The (100) surface of Ba7In2Se6F8 (C2/m) (ending in Se over Se, BaIn, Ba, F, F and Se) was studied in r2SCAN meta-GGA, where its surface energy per unit area equals 0.41 J/m2. a (10-10)-oriented Sn2PtLa6 surface (P-62m, no. 189) (top layer La, then Sn and La) was studied in r2SCAN meta-GGA, where its surface energy per unit area equals 0.82 J/m2. a (1 0 -1)-oriented BaSeF surface (C2/m, no. 12) (top layer Ba, then Se) was studied in r2SCAN+rVV10, where its surface energy per unit area equals 0.60 J/m2. Within r2SCAN meta-GGA, a (1 0 0)-oriented In2IrBa surface (Cmcm, no. 63) (top layer In2IrBa, then In2IrBa) is found to have a surface energy per unit area of 0.94 J/m2. Within r2SCAN meta-GGA, a (0 2 1)-oriented CrB-type AlHf surface (top layer Al, then Hf) is found to have a surface energy per unit area of 1.98 J/m2. Within r2SCAN+rVV10, a (1 0 0)-oriented Bi2Ir surface (P2_1/c, no. 14) (top layer Bi, then Ir) is found to have a surface energy per unit area of 1.06 J/m2. Within r2SCAN meta-GGA, a (2 0 -1)-oriented Ni3Ca2Ba2C5 surface (C2/m, no. 12) (top layer half a plane of NiC, then Ba) is found to have a surface energy per unit area of 1.14 J/m2. a (0 1 0)-oriented TaFeO4 surface (P2/c, no. 13) (top layer 2 O, then Fe) was studied in r2SCAN+U, where its surface energy per unit area equals 0.93 J/m2. a (1 1 -1)-oriented MoLuO4 surface (C2/c, no. 15) (top layer half a plane of O, then Mo) was studied in r2SCAN+U, where its surface energy per unit area equals 1.18 J/m2. a (10-13)-oriented Al4La3Ge6 surface (P-3m1, no. 164) (top layer Al, then Al and LaGe2) was studied in r2SCAN meta-GGA, where its surface energy per unit area equals 0.67 J/m2. Within r2SCAN meta-GGA, a (0 0 1)-oriented In2BaO4 surface (P2_1/c, no. 14) (top layer O, then BaIn2O2) is found to have a surface energy per unit area of 1.12 J/m2. Within r2SCAN meta-GGA, a (0 0 1)-oriented PrLiGe2 surface (Pnma, no. 62) (top layer Ge, then Pr) is found to have a surface energy per unit area of 1.05 J/m2. Within r2SCAN meta-GGA, the (001) surface of Sc3SeS2 (Immm) (ending in half a plane of ScSe over S) is found to have a surface energy per unit area of 0.78 J/m2. Within r2SCAN+rVV10, the (10-1) surface of LiBa2GaS4 (P21/m) (ending in Li over Ba) is found to have a surface energy per unit area of 0.47 J/m2. Within r2SCAN meta-GGA, the (103) surface of V3Au2 (I4/mmm) (ending in half a plane of V over V and Au) is found to have a surface energy per unit area of 1.77 J/m2. a (0 0 1)-oriented Zr6C3N2 surface (C2/m, no. 12) (top layer half a plane of N, then 3 Zr) was studied in r2SCAN meta-GGA, where its surface energy per unit area equals 2.40 J/m2.